{"formula": "Ge1 Ta1 Ti1", "sg": "P-62m", "xc": "DFT-LDA", "calculated VBM–CBM gap [eV]": 0.00}
{"formula": "Co1 Pd1 Sb2", "sg": "P-3m1", "xc": "r2SCAN+rVV10", "DOS within ~0.2 eV of EF [states/eV per atom]": 0.557, "mean carrier speed at the Fermi energy [10⁵ m/s]": 5.447}